## the gas-phase addition MoOCl4 + HI → Mo(OH)Cl4I
PBE0-D3(BJ)//ωB97X-D3(BJ) results
remark: not checked against measurements
Δ_rH(298 K): 59.6 kJ/mol

## sinoite (disilicon dinitride oxide), C incorporated on the N sublattice (CN), charge 0, spin 1/2, about C1 symmetry, nucleus: O with 2 Si at 1.62 Å, 2.76 Å from the atom with the most spin
HSE results
isotropic ¹⁷O hyperfine constant A_iso: -19.0 MHz
anisotropic ¹⁷O hyperfine coupling constant b (A∥ = a + 2b): -3.17 MHz
¹⁷O quadrupolar coupling constant C_Q: -5.17 MHz
nuclear quadrupole coupling asymmetry η: 0.14
N↑ − N↓ in the atom's Voronoi cell: 0.021 electrons
s-orbital spin population in the atom's PAW sphere: 0.002 electrons

## a-InGaZnO4 at a low density of 4.75 g/cm³, In atom (bonded to 5 O at 2.10 to 2.26 Å), defect-free, melt-quenched sample 1
LAK on r2SCAN geometries results
remark: such values missed their lab check, which had only other elements; a learned potential made the glass
¹¹⁵In quadrupolar coupling constant C_Q: 242 MHz

## Mo (110), bare, reaction MoOF4 → MoOF3* + F* at a full inhibitor layer of butanethiol (bound by BuSH → C4H9S* + ½ H2; 5.9 per nm²), less one molecule per cell,, 1.54 nm² of surface per supercell
r2SCAN+rVV10 results
remark: the inhibitors move aside, over an unknown barrier
Bader atomic charge of the F atom taking part in the reaction, at the transition state: -0.75 e